Simulation summary

r2SCAN+rVV10 gives BaZn₂ (space group Imma) a V/N of 25 Å³ per atom.